formula; symmetry; case; method; remark; result
Sr4Au2N; I4/mmm; -; HISS; -; density of states within about 0.2 eV of the Fermi level 0.365 states/eV per atom
Zr5Ga3; -; (101) slab, thickness of about 7 Å, with substitution of the outermost Ga by Al; HSE06; -; density of states within about 0.2 eV of the Fermi level 0.814 states/eV per atom
Fe2Pt2Pd5; C2/m; (001)-oriented surface, slab thickness = 7.8 Å; HSE06; -; "density of states within about 0.2 eV of the Fermi level 0.418 states/eV per atom; spin polarisation near the Fermi level -48.37 %; largest spin moment on one atom 3.840 μB"
Mg5Sb; Cmmm; (100)-oriented surface, slab thickness = 6.6 Å; PBEsol; -; density of states within about 0.2 eV of the Fermi level 0.438 states/eV per atom
Cu7Zn2; -; (10-10) slab, thickness of about 12 Å, with substitution of the outermost Cu by Ag; r2SCAN; -; density of states within about 0.2 eV of the Fermi level 0.338 states/eV per atom
Ba5Mg; P4/mmm; -; PBEsol; -; "density of states within about 0.2 eV of the Fermi level 1.679 states/eV per atom; shear modulus (Hill average) 6.33 GPa; Young's modulus (Hill average) 15.55 GPa; elastic constant C11 20.10 GPa; elastic constant C12 2.94 GPa; elastic constant C13 7.59 GPa"
Ti4CuZn; -; (110) slab, thickness of about 10 Å, with substitution of the outermost Cu by Ni; HSE06; -; "density of states within about 0.2 eV of the Fermi level 0.400 states/eV per atom; spin polarisation near the Fermi level -6.80 %; largest spin moment on one atom 1.284 μB"
In2Al; C2/c; -; r2SCAN; -; density of states within about 0.2 eV of the Fermi level 0.415 states/eV per atom
PdPtGe; P6_3mc; -; r2SCAN+SOC; -; density of states within about 0.2 eV of the Fermi level 0.317 states/eV per atom
Ag4SbSe4; C2/m; (110)-oriented surface, slab thickness = 11.0 Å; rMS-RPBEl; -; density of states within about 0.2 eV of the Fermi level 0.293 states/eV per atom
Ca5Pd4Au; P4/mmm; -; HISS; doubtful; density of states within about 0.2 eV of the Fermi level 0.297 states/eV per atom
Mg2LaPt2; I4/mmm; (100)-oriented surface, slab thickness = 6.1 Å; N12; doubtful; density of states within about 0.2 eV of the Fermi level 0.352 states/eV per atom